Simulation summary

compound  system  method  remark  principal value of A(¹⁰¹Ru) closest to zero [MHz]  ¹⁰¹Ru A-tensor eigenvalue with the second-largest absolute value [MHz]  ¹⁰¹Ru A-tensor eigenvalue with the largest absolute value [MHz]  core-polarization part of the isotropic ¹⁰¹Ru hyperfine coupling [MHz]
AlN (aluminium nitride)  substitutional Ru impurity at the Al site (Ru(Al)), charge 0, spin 1/2, about C1 symmetry, nucleus: Ru with 4 N at 2.01 to 2.10 Å, part of the defect and with the most spin  HSE  transition-metal guests' couplings missed their lab check; the orbital term is left out, and may be large  2.61  45.7  110  17.4